DFT results

PBEsol run on MnAs₂F₁₂, neutral vacant fluorine site (site 5 of 6) in a sheet, cell size N_atoms = 45 finished: computed widest DOS gap near the Fermi level EF = 1.559 eV, computed HOMO-LUMO energy gap ΔEHL = 0.019 eV
PBEsol+D3(BJ) run on MgCd₂SeTe₂ (P1) finished: computed widest DOS gap near the Fermi level EF = 0.902 eV, computed HOMO-LUMO energy gap ΔEHL = 0.902 eV
HSE06 run on Ba2InTaO6 (Fm-3m) finished: computed widest DOS gap near the Fermi level EF = 5.949 eV, computed HOMO-LUMO energy gap ΔEHL = 5.949 eV
HSE06 run on cotunnite (PbCl2) (Pnma), Tl substituting for Pb, 1 in 8 finished: computed widest DOS gap near the Fermi level EF = 3.108 eV, computed HOMO-LUMO energy gap ΔEHL = 0.824 eV, net spin magnetic moment per cell = 1 μB, largest on-site spin moment = 0.366 μB; vs measured: undoped PbCl2 (orthorhombic, Pnma): band gap 4.86 eV (5 K, from n=1 and n=2 excitons, assumed hydrogenic, exciton series)
B1WC run on Mg₃MoN₄ (Pmn2₁) finished: computed widest DOS gap near the Fermi level EF = 4.266 eV, computed HOMO-LUMO energy gap ΔEHL = 4.266 eV
r²SCANh run on Li2PbGeCl6 (R3), Ga substituting for Ge, 1 in 4 (remark: doubtful) finished: computed widest DOS gap near the Fermi level EF = 1.877 eV
HSE06 run on Mg2CdZn2O5 (Imm2), Cu substituting for Zn (site 1 of 2), 1 in 10 finished: computed widest DOS gap near the Fermi level EF = 2.368 eV, computed HOMO-LUMO energy gap ΔEHL = 2.368 eV, net spin magnetic moment per cell = 1 μB, largest on-site spin moment = 0.780 μB
r2SCAN run on RbCl₂F (Cm) finished: computed widest DOS gap near the Fermi level EF = 3.184 eV, computed HOMO-LUMO energy gap ΔEHL = 3.184 eV
DSH run on Rb₃BiF₆ (R3), neutral vacant fluorine site (site 2 of 2), cell size N_atoms = 30 (remark: doubtful) finished: computed widest DOS gap near the Fermi level EF = 4.342 eV
HISS run on silicon diarsenide, neutral vacant silicon site (site 1 of 2) in a sheet, cell size N_atoms = 48 finished: computed widest DOS gap near the Fermi level EF = 0.896 eV, computed HOMO-LUMO energy gap ΔEHL = 0.750 eV
HSE06 run on PbO (P212121), Sb substituting for Pb (site 2 of 2), 1 in 16 finished: computed widest DOS gap near the Fermi level EF = 2.795 eV, computed HOMO-LUMO energy gap ΔEHL = 0.000 eV; vs measured: undoped PbO (α, P4/nmm): band gap 1.96 eV (direct)
PBEsol run on chalcopyrite CdSnP2 (I-42d), Se substituting for Sn, 1 in 8 finished: computed widest DOS gap near the Fermi level EF = 0.347 eV, computed HOMO-LUMO energy gap ΔEHL = 0.347 eV; vs measured: undoped CdSnP2 (chalcopyrite, I-42d): band gap 1.15 eV
DD-r²SCANH run on Hf₂FePtSb₂ (I4̄2d) finished: computed widest DOS gap near the Fermi level EF = 1.576 eV, computed HOMO-LUMO energy gap ΔEHL = 1.576 eV
HSE06 run on ordered LiMg₀.₅Zn₀.₅N (R3m), neutral vacant zinc site, cell size N_atoms = 24 finished: computed widest DOS gap near the Fermi level EF = 2.809 eV, computed HOMO-LUMO energy gap ΔEHL = 0.000 eV
HSE06 run on Ta₂Ir₂AlSb (Fdd2) finished: computed widest DOS gap near the Fermi level EF = 1.239 eV, computed HOMO-LUMO energy gap ΔEHL = 1.239 eV
HSE06 run on GeSH₂ (Cm) finished: computed widest DOS gap near the Fermi level EF = 3.083 eV, computed HOMO-LUMO energy gap ΔEHL = 3.083 eV